Compound & Symmetry & Case & Theory & Result \\
\hline
Mn2Pd5Si & Pbam & on the lattice of Mn2Ni5Si & PBEsol & density of states within about 0.4 eV of the Fermi energy 0.566 states/eV per atom; spin polarization near E$_F$ -31.71 %; highest spin moment of any atom 3.492 Bohr magnetons \\
Hf$_2$Ir$_3$Ru$_3$Sc$_3$Zr & Imm2 & (010)-plane biaxial strain: -2.25%, cell clamped out of plane & HSE06 & density of states within about 0.4 eV of the Fermi energy 0.165 states/eV per atom \\